Simulation summary

Si: silicon with 2 N and 1 H added, in charge state +1, structure 388ba1 by PBEsol => ΔE vs. initial structure -0.96 eV
HfO2: the (−111) surface of monoclinic HfO2 with 2 Cl, 2 F and 2 H added, structure b3480a by r2SCAN => ΔE vs. initial structure -3.09 eV
AlN: AlN with 1 C and 3 O added, and 1 Al and 2 N removed, in charge state −1, structure c6dff5 by PBEsol => ΔE vs. initial structure -2.61 eV
SiO2: α-quartz with 3 Ge and 1 O added, and 3 Si removed, in charge state −2, structure 19a4a7 by r2SCAN => ΔE vs. initial structure -1.12 eV